Calculated properties

* reaction AlH3(N(CH3)3)* → AlH3* + N(CH3)3* on Al/Cu-terminated η2-CuAl(001) (axes b < c < a): r2SCAN+rVV10//rev-vdW-DF2 (remark: this method puts whole depositions too far uphill) surface reaction energy ΔE, each adsorbate in its own cell 0.23 eV